With DFT-r2SCAN, we obtain for Ti₄PdC₂ (Cmcm) a CIE L* of 73, a CIE a* of 1, a b* value of -1 and a chroma C* of 1.
Calculations on Co₂Ni₉Zn (P4/mmm) with DFT-r2SCAN yield a CIE L* of 86, a CIE a* of 0.00, a b* value of 1 and a chroma C* of 1.
Calculations on YCu₉In₂ (R-3m) with DFT-r2SCAN yield a CIE L* of 84, a CIE a* of 1, a b* value of 3 and a chroma C* of 3.
Calculations on BaAgAuSb₂ (P4/nmm) with r2SCAN+rVV10 yield a CIE L* of 71, a CIE a* of -2, a b* value of -4 and a chroma C* of 4.
With DFT-r2SCAN, we obtain for β-molybdenum monoboride a CIE L* of 80, a CIE a* of 2, a b* value of 4 and a chroma C* of 5.
With DFT-r2SCAN, we obtain for Cu₅Au₅Al₂ (C2/m) a CIE L* of 82, a CIE a* of 11, a b* value of 9 and a chroma C* of 14.
Calculations on Cu₂PS₄ (I-42m) with DFT-r2SCAN yield a CIE L* of 44, a CIE a* of 4, a b* value of -13 and a chroma C* of 13.
With DFT-r2SCAN, we obtain for CoNi₂Pt (P4/mmm) a CIE L* of 85, a CIE a* of 0.00, a b* value of 0.00 and a chroma C* of 0.00.
Calculations on La₃CoAg₂ (Cmmm) with DFT-r2SCAN yield a CIE L* of 81, a CIE a* of 1, a b* value of 4 and a chroma C* of 4.
With DFT-r2SCAN, we obtain for LuCd₂ (P6/mmm) a CIE L* of 77, a CIE a* of 9, a b* value of 5 and a chroma C* of 10.
Calculations on ScCu₆Au₆ (Immm) with DFT-r2SCAN yield a CIE L* of 81, a CIE a* of 4, a b* value of 0.00 and a chroma C* of 4.
With DFT-r2SCAN, we obtain for Ba₂Pt₃AgIn₄ (P-4m2) a CIE L* of 82, a CIE a* of -5, a b* value of 12 and a chroma C* of 13.